| crystal | symmetry | case | functional | remark | result |
|---|---|---|---|---|---|
| manganese monophosphide (MnP) | Pnma | (1 0 0) surface, t_film = 7.7 Å | WC | - | work function Φ 4.9 eV |
| IrSr3NaO6 | R-3c | - | PBEsol | - | mean density of states in a window of roughly ±0.4 eV centred on EF 0.385 states/eV per atom; spin polarization ratio near the Fermi energy -57.12 %; largest atomic spin magnetic moment 0.807 μB |
| MoW3Se3S3Te2 | Pm | - | PBE | doubtful: it includes the strain energy of another functional's geometry | ΔEf -0.6 eV per atom |
| Sn2Ir | Fm-3m | Sb_Sn, Sb doping level: 25% | PBE | - | mean density of states in a window of roughly ±0.4 eV centred on EF 0.292 states/eV per atom |